Cl$_3$NSe$_2$ [P2$_1$/c] by r2SCAN+rVV10 -> mean Bader charge (N) -0.99 e, mean Bader charge (Se) 1.11 e, mean Bader charge (Cl) -0.41 e
BiHf$_7$ [I4/mmm] by r²SCAN -> mean Bader charge (Hf) 0.20 e, mean Bader charge (Bi) -1.40 e